Within DFT-r2SCAN, Mo6IrPt (Pm-3) is found to have a density of states within about 0.4 eV of the Fermi energy of 1.048 states/eV per atom. Within r2SCAN+rVV10, neutral Va_Ni in Ti2Ni (I4/mcm) (24-atom simulation cell) is found to have a density of states within about 0.4 eV of the Fermi energy of 1.408 states/eV per atom. Within DFT-PBEsol, SmC3O6H3 (R3m) is found to have a density of states within about 0.4 eV of the Fermi energy of 0.439 states/eV per atom, a spin polarization near the Fermi level of 98.63 % and a maximum local spin moment of 5.003 μ_B. Within rev-vdW-DF2, ordered NbW0.5Mo0.5 (P4/mmm) is found to have a density of states within about 0.4 eV of the Fermi energy of 0.645 states/eV per atom. Within DFT-r2SCAN, neutral Va_Si in Ta4AlSi (P4/mcc) (24-atom simulation cell) is found to have a density of states within about 0.4 eV of the Fermi energy of 0.583 states/eV per atom. Te_S in Ta14AuS2 (R-3) (1 out of 4) was studied in DFT-r2SCAN, where its density of states within about 0.4 eV of the Fermi energy equals 0.628 states/eV per atom. P_Te (next to 2 V and 1 Zr) in a sheet of ZrV2Te6 (1 out of 18) was studied in r2SCAN+D3(BJ)-ATM, where its density of states within about 0.4 eV of the Fermi energy equals 0.479 states/eV per atom and its maximum local spin moment equals 1.725 μ_B. Within DFT-HSE06, neutral F_i in Ga3AlN3As (Cm) (32-atom simulation cell) is found to have a density of states within about 0.4 eV of the Fermi energy of 0.045 states/eV per atom. Within DFT-PBEsol, ZrRuPdGa (I-4m2) is found to have a density of states within about 0.4 eV of the Fermi energy of 0.343 states/eV per atom. Within DFT-PBEsol, TiVO4 (Pmma) is found to have a density of states within about 0.4 eV of the Fermi energy of 0.410 states/eV per atom, a spin polarization near the Fermi level of 81.15 % and a maximum local spin moment of 0.819 μ_B. Within DFT-PBEsol, neutral Va_In (14-fold site) in SrMg4In8 (C2/m) (26-atom simulation cell) is found to have a density of states within about 0.4 eV of the Fermi energy of 0.427 states/eV per atom. Within DFT-PBEsol, diindium sulfide (In2S) (P2_1/m) is found to have a density of states within about 0.4 eV of the Fermi energy of 0.259 states/eV per atom, a polycrystalline shear modulus in the Voigt-Reuss-Hill approximation of 21.26 GPa, a VRH Young's modulus of 54.74 GPa, a ν_VRH of 0.288, a longitudinal acoustic velocity (polycrystalline average) of 3.428 km/s and a polycrystalline shear wave velocity of 1.872 km/s. Within DFT-HSE06, Ag_Au in B11 TiAu (x_Ag = 12.5%) is found to have a density of states within about 0.4 eV of the Fermi energy of 0.389 states/eV per atom. As_Nb in Nb3Se4 (P6_3/m) (1 out of 12) was studied in DFT-PBEsol, where its density of states within about 0.4 eV of the Fermi energy equals 0.430 states/eV per atom. Zn_Sn (6-fold site) in LaRuSn3 (I4mm) (1 out of 15) was studied in r2SCAN+rVV10, where its density of states within about 0.4 eV of the Fermi energy equals 0.459 states/eV per atom. Within DFT-PBEsol, Y2RuNi (Fm-3m) is found to have a density of states within about 0.4 eV of the Fermi energy of 0.545 states/eV per atom. Within r2SCAN+rVV10, ordered Ti2Si0.5Ge0.5WC4 (Cm) is found to have a density of states within about 0.4 eV of the Fermi energy of 0.292 states/eV per atom. Neutral Va_Fe (site 5 of 6) in Fe14ZnGe (Cmmm) (32-atom simulation cell) was studied in DFT-r2SCAN, where its density of states within about 0.4 eV of the Fermi energy equals 0.639 states/eV per atom, its spin polarization near the Fermi level equals -49.97 %, its net spin magnetization integrated over the cell equals 71.24 μ_B and its maximum local spin moment equals 2.927 μ_B. Within DFT-r2SCAN, Pd_Ni (site 3 of 3) in MoNi5 (Cmmm) (1 out of 30) is found to have a density of states within about 0.4 eV of the Fermi energy of 1.021 states/eV per atom. Within DFT-PBEsol, IrCo3Te8 (C2/m) is found to have a density of states within about 0.4 eV of the Fermi energy of 0.612 states/eV per atom. Within DFT-r2SCAN, Ba2CaPt7Al2 (R-3m) is found to have a density of states within about 0.4 eV of the Fermi energy of 0.361 states/eV per atom. Neutral Va_Sr in Sr4YSe5 (I4/m) (30-atom simulation cell) was studied in DFT-PBEsol, where its density of states within about 0.4 eV of the Fermi energy equals 0.168 states/eV per atom. Neutral Ti_i in ordered Hf0.5Ti1.5Ga (Pmc2_1) (24-atom simulation cell) was studied in DFT (LDA), where its density of states within about 0.4 eV of the Fermi energy equals 1.117 states/eV per atom. TiSb3P (Pm) was studied in optB88-vdW, where its density of states within about 0.4 eV of the Fermi energy equals 0.627 states/eV per atom. Within DFT-HSE06, neutral Va_Ta (next to 12 Al) in Ta2CuAl5 (P4/mmm) (32-atom simulation cell) is found to have a density of states within about 0.4 eV of the Fermi energy of 0.304 states/eV per atom. Within DFT-r2SCAN, Au2Ag7 (P-31m) is found to have a density of states within about 0.4 eV of the Fermi energy of 0.242 states/eV per atom. Within DFT-HSE06, Hg_Al in NbPd2Al (P4/mmm) (1 out of 8) (remark: doubtful: the average over energy may be far from the value at the Fermi level itself, and can even change the other way) is found to have a density of states within about 0.4 eV of the Fermi energy of 0.487 states/eV per atom. Sr3TaGa2O9 (P-3m1) was studied in r2SCAN+SOC, where its density of states within about 0.4 eV of the Fermi energy equals 0.442 states/eV per atom. A neutral Ni vacancy in Rh2NiAl3 (P4/mmm) (24-atom cell) was studied in DFT-r2SCAN, where its density of states within about 0.4 eV of the Fermi energy equals 0.311 states/eV per atom. Pd_Rh (site 1 of 2) in RuRh4Pt7 (P-3m1) (x_Pd = 25%) was studied in HISS, where its density of states within about 0.4 eV of the Fermi energy equals 0.974 states/eV per atom. Sn substituting for Ga in CaAg2Ga2 (I4/mmm) (1 in 18) was studied in v2-sregTM, where its density of states within about 0.4 eV of the Fermi energy equals 0.485 states/eV per atom. Within DFT-PBEsol, neutral Va_Ga (site 2 of 2) in ordered InGaS0.5Te2.5 (Cm) (30-atom simulation cell) is found to have a density of states within about 0.4 eV of the Fermi energy of 0.211 states/eV per atom.